Simulation summary

Q: What does GGA-PBE give for BaTi2HfO6 (P4/mmm, tetragonal)?
A: The formation energy is -2.7 eV/atom.

Q: What does GGA-PBE give for BaSrRuSnO6 (I-4, tetragonal)?
A: The formation energy is -1.9 eV/atom.

Q: What does GGA-PBE give for TiCo2Pd (P4mm)?
A: The formation energy is -0.2 eV/atom.

Q: What does MACE-MPA-0 (machine-learned potential) give for GeSe2O6 (P21/c, monoclinic)?
A: The formation energy is -1.2 eV/atom.

Q: What does PBE+D3(BJ) give for InAlO3 (P63/mmc, hexagonal)?
A: The formation energy is -2.3 eV/atom.

Q: What does GGA-PBEsol give for Ta4ZrN5 (P-6m2, hexagonal)?
A: The formation energy is -1.4 eV/atom.

Task: estimate the r2SCAN+rVV10 result for KCdSb (P63mc, hexagonal) (remark: doubtful: it includes the strain energy of another functional's geometry).
Answer: formation energy -0.4 eV/atom

Q: What does PBE+D3(BJ) give for W2NbVS8 (Pmm2)?
A: The formation energy is -1.0 eV/atom.

Q: What does GGA-PBEsol give for Zn2GaSc3O8 (R-3m, rhombohedral)?
A: The formation energy is -2.7 eV/atom.

Task: estimate the PBE+D3 result for GaAl2P3 (Cm, monoclinic) (remark: doubtful: it includes the strain energy of another functional's geometry).
Answer: formation energy -0.6 eV/atom

Task: estimate the PET-OMat-S (machine-learned potential) result for K2PtCl6-type Rb2MoCl6.
Answer: formation energy -1.6 eV/atom
Measurements on it find a formation enthalpy of -1.703 eV/atom (single crystal, 298 K).

Q: What does GGA-PBE give for CoZn5O6 (P3m1, trigonal) (remark: doubtful: it includes the strain energy of another functional's geometry)?
A: The formation energy is -1.3 eV/atom.

Task: estimate the PET-OMAD-S (machine-learned potential) result for GaAl2SbAs2 (P3m1, trigonal).
Answer: formation energy -0.3 eV/atom

Task: estimate the GGA-PBEsol result for TaRuAlCo (Pmmm, orthorhombic).
Answer: formation energy -0.4 eV/atom

Q: What does PET-OMat-S (machine-learned potential) give for PbSi2C2Sn (P3m1)?
A: The formation energy is 0.5 eV/atom.

Task: estimate the r²SCAN result for KMgBi (P4/nmm, tetragonal).
Answer: formation energy -0.6 eV/atom

Task: estimate the revPBE result for NaLaZr2O6 (Fm-3m, cubic) (remark: doubtful: it includes the strain energy of another functional's geometry).
Answer: formation energy -2.9 eV/atom

Q: What does GGA-PBEsol give for MnSnO3 (R3c, rhombohedral)?
A: The formation energy is -1.6 eV/atom.

Task: estimate the GGA-PBE result for Sc2ReO5 (P4/n, tetragonal) (remark: doubtful: it includes the strain energy of another functional's geometry).
Answer: formation energy -2.7 eV/atom

Task: estimate the MACE-MPA-0 (machine-learned potential) result for La2TiAlS6 (P4/mmm).
Answer: formation energy -1.5 eV/atom

Task: estimate the LDA result for AlB5N4P2 (Cm, monoclinic) (remark: doubtful: it includes the strain energy of another functional's geometry).
Answer: formation energy -0.6 eV/atom

Task: estimate the GGA-PBE result for Zr2Fe3Si (P63/mmc, hexagonal).
Answer: formation energy -0.5 eV/atom

Task: estimate the GGA-PBE result for InGa3O6 (R3, rhombohedral).
Answer: formation energy -1.7 eV/atom

Task: estimate the PBEsol+D3(BJ) result for Be3MgS2Te2 (R3m).
Answer: formation energy -0.7 eV/atom